zirconium titanium palladium telluride (Zr2TiPdTe8) (Pm), atomically thin sheet, 1L by rVV10 -> calculated bandgap 0.00 eV
Y4SeS2 (R-3m) by PET-OMAD-S (machine-learned potential) -> wavenumber of the lowest-lying optical phonon at the Brillouin zone centre (negative if imaginary) 70.55 cm-1
In2Ga2As3Sb (Cmm2) by PET-MAD-S 1.6 (machine-learned potential) -> cell volume per atom 27.1 Å³/atom
Ta3VN3 (Fmm2) by DFT-PBEsol -> cell volume per atom 11.1 Å³/atom
Ni8BC3 (P422) by DFT-r2SCAN -> cell volume per atom 8.5 Å³/atom
monoclinic SnF2, neutral V_Sn (3-fold site), 48 atoms/cell by DFT-HSE06 -> calculated maximum bandgap in the neighbourhood of the Fermi energy 3.760 eV, calculated energy gap between occupied and unoccupied states 3.760 eV
Ti5Pt4Pd intermetallic (P4/mmm), (110)-oriented surface, slab thickness = 7.9 Å by DFT-HSE06 (remark: doubtful: it includes the strain energy of another functional's geometry) -> surface formation energy 2.13 J m⁻²
Ag3Al intermetallic, (11-20)-oriented film, around 9 angstroms thick, outermost silver swapped out for zinc by DFT-PBEsol (remark: doubtful) -> mean density of states in a window of roughly ±0.2 eV centred on EF 0.209 states/eV per atom
titanium tantalum carbide (Ti7TaC4) (R3m) by r2SCAN+SOC -> mean density of states in a window of roughly ±0.4 eV centred on EF 0.547 states/eV per atom
MgCd2Hg2Te5 (R3m), (11-20) surface, 6.9 Å film by DFT-r2SCAN -> ionization potential 5.38 eV
VMo6 intermetallic (R-3m) by r2SCAN+SOC -> cell volume per atom 15.3 Å³/atom
Co3Pt4Ni2 intermetallic (C2/m) by PBEsol+DMFT -> largest persistent d-electron local moment in the paramagnet 1.520 μ_B, max. instantaneous d moment 1.878 μ_B, m*/m_band 3.072
niobium selenide (Nb5Se4) (I4/m), (101)-oriented surface, slab thickness = 6.4 Å by MACE-MPA-0 (machine-learned potential) -> surface formation energy 1.24 J m⁻²
Zr2Ta2Rh intermetallic (I4/mmm), (110)-oriented surface, slab thickness = 7.0 Å by BEEF-vdW -> calculated bandgap 0.00 eV
V5Ir (Cmmm), (010) surface, 12.5 Å film by DFT-r2SCAN -> work function 4.78 eV
Pd20Ag3Au intermetallic (I4/mmm) by HSE03 -> calculated bandgap 0.00 eV
Sn3Ge2Si7 (Cm), C_Ge (next to 4 Si), 1/6 substitution by DFT-r2SCAN -> mean density of states in a window of roughly ±0.4 eV centred on EF 0.116 states/eV per atom
Rh3Sn intermetallic (P6_3/mmc), neutral Sn_Rh, 24 atoms/cell by SCAN -> mean density of states in a window of roughly ±0.4 eV centred on EF 0.728 states/eV per atom
WRh intermetallic (P4/mmm), (110)-oriented surface, slab thickness = 7.7 Å by DFT-r2SCAN -> mean density of states in a window of roughly ±0.2 eV centred on EF 0.988 states/eV per atom
L12 Pt3Ti (Pm-3m), Zr_Pt, 8.33% Zr doping by DFT-r2SCAN -> mean density of states in a window of roughly ±0.4 eV centred on EF 0.703 states/eV per atom
BaSrHf2O6 (Pm) by DFT (LDA) (remark: doubtful) -> hole effective mass (harmonic mean over directions) 4.445 m_0
Cu2YSb2S2O4 (I4/mmm), neutral Sb_Cu, 44-site supercell, all Δμ = 0 relative to the elemental phases by r2SCAN+D3(BJ) -> defect formation energy 1.60 eV
SnGe14Si (R3m), neutral Cu_i, 48 atoms/cell by DFT-HSE06 -> calculated energy gap between occupied and unoccupied states 0.000 eV
ZnBeTeSe (Pmc2_1) by DFT-PBEsol -> bulk modulus B0 62 GPa
Ti5Nb2Au (I4/mmm), neutral Ti vacancy (next to 2 Au, 4 Nb and 2 Ti), 32-atom cell, from the pure elements by r2SCAN+SOC (remark: doubtful: it includes the strain energy of another functional's geometry) -> defect formation energy 1.93 eV
anti-ThCr2Si2-type BiLa2O2, B_O, 25% B doping by DFT-r2SCAN -> lattice parameter c 12.55 angstrom, mean dopant–neighbour distance over the 4 closest atoms 2.587 angstrom, change in cell volume per atom -0.535 %
Pb3SnSe3Te (Amm2), neutral Te-on-Se antisite (next to 5 Pb and 1 Sn), 32-atom cell by DFT-r2SCAN -> average outward breathing displacement of the defect's nearest neighbours 0.091 angstrom
Sc4Cu4PO7 (P-6m2), middle pair by HISS -> calculated maximum bandgap in the neighbourhood of the Fermi energy 1.878 eV, calculated energy gap between occupied and unoccupied states 0.637 eV, net magnetic moment of the simulation cell (spin only) 2 μ_B, largest single-site spin moment (m_max) 0.300 μ_B
ScInAl intermetallic (P-6m2), (11-20)-oriented surface, slab thickness = 7.0 Å by r2SCAN+D3(BJ) -> work function 4.23 eV
platinum arsenide (PtAs) (P-3m1), neutral V_Pt, 36-atom simulation cell, As-rich chemical potentials by SevenNet-0 (machine-learned potential) -> defect formation energy 0.72 eV
Ru2NiCu intermetallic (P4/mmm) by DFT-r2SCAN -> mean density of states in a window of roughly ±0.4 eV centred on EF 1.176 states/eV per atom
Y5Sn3 intermetallic (I4/mcm) by optPBE-vdW -> mean density of states in a window of roughly ±0.4 eV centred on EF 1.048 states/eV per atom